crystal & space group & case & functional & remark & result \\
\hline
hexagonal RuAl₃ & No. 194 & - & TM & - & volume per atom 15 Å3/atom \\
hexagonal LaZnSb & No. 194 & - & PBEsol & - & bulk modulus B 67 GPa \\
trigonal RbLiPbF₆ & No. 149 & - & HSE06 & - & ΔE_f -2.5 eV per atom \\
La4Ni8AgPtSb6 & I-42m & - & BEEF-vdW & - & D(E) averaged from about 0.4 eV below to about 0.4 eV above E_F 0.642 states/eV per atom \\
tetragonal Li₄TiS₄ & No. 121 & - & HSE06 & - & m_e* 1.06 m_e \\
TiMoSn2S8 & P2/m & - & r2SCAN+D3(BJ) & - & volume per atom 21 Å3/atom \\
cubic NbAu₇ & No. 225 & - & r2SCAN & doubtful & Poisson's ratio (Voigt–Reuss–Hill average) 0.447; isotropic aggregate V_P 3.259 km s⁻¹; transverse wave speed c_T in a polycrystalline solid 1.011 km s⁻¹; Θ_D (elastic) 131.6 K \\
tetragonal MoNi₅Al₄ & No. 123 & - & MS2 & - & calculated band gap 0.0 eV \\
rhombohedral Pb₃CdSe₂Te₂ & No. 166 & (112̄0) plane strained biaxially by +0.75% & r2SCAN & - & calculated band gap 0.8 eV \\
tetragonal TiIr₄In₃ & No. 139 & - & r2SCAN & - & ΔE_f -0.4 eV per atom \\
orthorhombic NbWTi₂O₈ & No. 21 & - & MACE-MPA-0 (machine-learned potential) & doubtful: it relaxed to a cell whose proportions differ from the given one's by over 8%; without LO-TO splitting & highest Γ-point phonon frequency 608 cm-1 \\
orthorhombic In₂Al₃As₄Sb & No. 44 & constrained to the Ga₂Al₃As₄Sb lattice & r2SCAN & - & m_e* 0.28 m_e \\
orthorhombic WSnO₄ & No. 52 & +1.2% [010]/[001] shear strain & r2SCAN & - & hole effective mass m_h* harmonically averaged over directions 1.822 m_e; strain energy E_s 0.413 meV atom⁻¹; shear stress 0.789 GPa \\
orthorhombic Ti₂FeCo₂ & No. 71 & uniaxial strain ε = +1% along [001] & PBEsol+DMFT & - & max. long-lived d moment (PM state) 1.063 Bohr magnetons; max. instantaneous d moment 2.017 Bohr magnetons; mass enhancement factor 1.896 \\
trigonal CoPdAu₂In & No. 156 & - & AM05 & doubtful: it includes the strain energy of another functional's geometry & ΔE_f 0.1 eV per atom \\
tetragonal Sr₄BaS₅ & No. 87 & - & r2SCAN & - & volume per atom 29 Å3/atom \\